First-principles data

- non-crystalline In–Ga–Zn oxide with [In]:[Ga]:[Zn] = 2:1:1, O atom (bonded to 2 In and 2 Ga; to 2 In and 1 Ga without the defect; 2.19 Å from the defect) at an O vacancy holding two H (charge +2; as one H on metal and a hydroxyl; the missing O was bonded to 2 Ga and 1 Zn; nearest metals Ga at 1.8 Å, Ga at 1.9 Å, Zn at 2.1 Å, Ga at 2.5 Å and Ga at 3.7 Å): r2SCAN meta-GGA (remark: such values missed their lab check; a learned potential made the glass) quadrupole coupling C_Q of ¹⁷O 2.92 MHz, field-gradient asymmetry η 0.83
- am-InGaZnO4, O atom (bonded to 3 Ga; 2.84 Å from the defect) at interstitial H (charge -1; as H on metal; nearest metals In at 1.9 Å, In at 1.9 Å, Ga at 2.8 Å, Ga at 2.8 Å and Zn at 3.2 Å): LAK on r2SCAN geometries (remark: such values missed their lab check; a learned potential made the glass; usually not the lowest form at this charge; includes a lasting rearrangement of the glass) quadrupole coupling C_Q of ¹⁷O 6.02 MHz